Simulation summary

compound	symmetry	system	method	remark	net magnetic moment μ [μB per atom]	experimental value
CoRu	Pm-3m	-	DFT-PBE	-	0.84	-
Ba2FeNbO6	P4/mmm	-	DFT-PBEsol	not the ground state	0.38	-
RhCo₂Ni	P3m1	-	LDA (VWN)	-	1.12	-
Hf₃Nb₂Cr₃N₈	Pm	-	DFT (r2SCAN)	-	0.43	-
NbMoO₅	Amm2	-	DFT (r2SCAN)	-	0.13	-
Rb₂KVF₆	Fm3̄m	-	DFT (LDA)	-	0.20	-
Ta₄Co₇Ge₆	Im3̄m	-	DFT (LDA)	-	0.14	-
Ni	Im-3m	-	LAK	-	0.64	Ni (bcc, Im-3m): saturation moment per atom 0.52 μB (film under 3.5 nm thick on GaAs(001))
KCrF3	I4/mcm	-	vdW-DF-C09	-	0.80	-
CoAu₂Cu	C2/m	pressure: 3 GPa	DFT-PBEsol	-	0.42	-
Fe₃Co₅	Pmm2	uniaxially strained by -0.75% along [001]	DFT-PBE	-	2.10	-
Cs₂MnS₂	Ibam	-	PBE0	not the ground state	1.00	-
BaCuFeAs₂	F222	lattice parameters set to BaAgFeAs₂ values	DFT-PBE	-	0.00	-
CeAlSn	I4₁md	-	vdW-DF-cx	-	0.34	-
NbCo₂	P6₄22	pressure: 4.5 GPa	DFT-PBE	-	0.11	-
VSi4C5	R3m	-	DFT-PBE	-	0.06	-
Co	Fm-3m	-	optB88-vdW	-	1.63	saturation moment per atom 1.7 μB (fcc, approximate value)
LaBiFe₂O₆	R3	-	hybrid DFT (HSE06)	-	1.00	-
CoPd	P3m1	uniaxially strained by +0.75% along [11̄00]	DFT-PBEsol	-	1.07	unstrained CoPd (phase not stated): saturation moment per atom 1.16 μB
SrCoSO	Cmcm	lattice parameters set to BaCoSO values	DFT-PBE	-	0.75	-
KNa2NiF5	P4/mbm	-	PBE+U	-	0.22	-
Cs₂BaV₄O₁₂	P4/mmm	-	PBE+U	-	0.00	-
RhCo	P6̄m2	ε_biax = +1.2% in the (101̄0) plane	rSCAN	-	1.36	-
CoNi₂Cu	P2/m	-	DFT-PBEsol	-	0.71	-
TiIn₂Bi₂As	P6̄m2	-	PBE+D3(BJ)	not the ground state	0.18	-
LiV₈GaO₁₆	P1̄	-	DFT (r2SCAN)	-	0.00	-
Ag₂CoGaF₇ weberite	-	-	PBE+U	-	0.00	-
TaNb₂TiCo₈	P3m1	uniaxially strained by +1.5% along [0001]	DFT-PBE	-	0.32	-
ZrFe₆Ge₆	P6/mmm	+2.4% biaxial strain parallel to (112̄0), zero out-of-plane strain	DFT-PBEsol	-	0.80	-
ordered FeS₀.₂₅Te₀.₇₅	I4mm	pressure: 3 GPa	PBE+D3(BJ)	-	0.91	-
Mn₂Fe₃PtNi₄	P4mm	-	DFT-PBE	-	1.82	-
manganese(II) telluride	P6₃/mmc	-1.5% biaxial strain parallel to (0001), zero out-of-plane strain	DFT-PBE	-	0.00	-